Simulation summary

| Compound | Space group | Method | Remark | Result |
|---|---|---|---|---|
| monoclinic Li2MoO6Te | P21/c | r2SCAN+rVV10 | - | unit-cell parameter a 5.355 Å; b-axis length 12.917 Å; c-axis length 8.390 Å; β angle 124.57 degrees |
| monoclinic TaCl3 | C2/m | BLYP | it relaxed far from the starting structure | spin contribution to the Ta magnetic moment 0.00 μB |